Simulation summary

a-InGaZnO₄ obtained at a quenching rate of 270 K ps⁻¹, O atom (bonded to 2 In and 2 Ga; 3.14 Å from the defect) at interstitial H (charge -1; as a hydroxyl; nearest metals In at 2.6 Å, In at 2.7 Å, Ga at 2.8 Å, In at 2.8 Å and In at 3.0 Å)
functional: DFT-r2SCAN
remark: such values missed their lab check; a learned potential made the glass; metals trap two of the electrons, and in HSE06 such forms are almost never as stable as charge +1; includes a lasting rearrangement of the glass
¹⁷O quadrupole coupling C_Q (eQV_zz/h): 2.07 MHz
EFG asymmetry parameter η: 0.40